Calculated properties

Cl–H bond cleavage in HCl* on Si-terminated tetragonal WSi₂(112) precovered to 8.0 Cl per nm², 1.24 nm² of surface per periodic cell / harmonic transition-state theory on rev-vdW-DF2 (remark: this method missed its lab check on clean surfaces' barriers; the surface itself rearranges; the layer rearranges into a lower form than its reference; the layer has a lower arrangement that the search missed; counts from the reactant's rearranged layer; may include a further rebuilding of the surface) / log₁₀ of the forward rate constant kf (s⁻¹) at 200 °C: 6.0 / log₁₀ of the forward rate constant kf (s⁻¹) at 300 °C: 6.9 / log₁₀ of the forward rate constant kf (s⁻¹) at 400 °C: 7.5